Calculated properties

* gas-phase reaction Zr(OMe)3(OEt) → Zr(OMe)3 + OEt: ωB97M-V//PBE0-D3(BJ) (remark: not checked against measurements) bond dissociation enthalpy at 298 K 465.4 kJ/mol, Gibbs energy of reaction at 298 K and 1 bar 409 kJ/mol, Gibbs energy of reaction at 500 K and 1 bar 367 kJ/mol, Gibbs energy of reaction at 700 K and 1 bar 325 kJ/mol
* Si(111) surface with each topmost Si atom bonded to one H atom, etch step (*Si)GeF3 + H2O(g) → *SiH + GeF3(OH)(g) (H2O breaking the last Ge-Si back bond), 1.15 nm² surface cell: r2SCAN+rVV10 length of the new Si-H bond in the product 1.49 Å